Computed values

Crystal	Case	Theory	Remark	Weakening of adsorption relative to the clean surface (positive if weaker) [eV]
CH₃CHOH(ad) on a Ru(0001) slab preloaded with 2.5 acac ligands per nm²	1.59 nm² cell, acac: acetylacetonate	optB88-vdW//rev-vdW-DF2	the same calculation in rev-vdW-DF2 missed its lab check on clean surfaces; the clean surface's cell may differ in width	-0.01